Calculated properties

formula; space group; method; mean plasma frequency [eV]
ordered Hf0.75Zr0.25N; Pm-3m; r²SCAN, from the Fermi surface; 9.03
RhHf3; Cmcm; r²SCAN, from the Fermi surface; 2.79